DFT results

At the r2SCAN level, the (010) ordered Sc0.8Ga0.2N surface (Immm, #71) (slab thickness = 4.5 Å) shows an ionization potential of 3.86 eV.

At the LDA level, the (11-20) CdHgSeTe surface (R3m, #160) (slab thickness = 8.9 Å) shows a theoretical band gap of 0.85 eV.

According to r2SCAN, the (100) alpha-VIr surface (Cmmm, #65) (slab thickness = 5.8 Å) has a work function of 4.59 eV.

According to optB86b-vdW, the (100) NbAsO5 surface (P4/n, #85) (slab thickness = 13.2 Å) has an ionization potential of 7.98 eV.

According to PBEsol+DMFT, Ba2MoS4 (barium molybdenum sulfide) (I4/mmm, #139) has a largest lasting moment of a d shell in the paramagnet of 0.673 μB, a largest instantaneous moment of a d shell of 1.919 μB and a mass enhancement of the quasiparticles of 1.517.

At the HSE06 level, Ge_Al (next to 6 Al, 2 Pt and 6 Rh) in Rh5PtAl6 intermetallic (C2/m, #12) (on 1 of 18 sublattice sites) shows a density of states within about 0.4 eV of the Fermi level of 0.210 states/eV per atom.

According to DD-RSH-CAM, NaNiO6I (P312) has a theoretical widest gap near the Fermi level of 4.549 eV and a theoretical gap between filled and empty levels of 4.549 eV.

At the MACE-MPA-0 (machine-learned potential) level, Sc2PdAu (P4/mmm) shows a lowest optical phonon at the zone centre (negative if imaginary) of 64.67 cm⁻¹.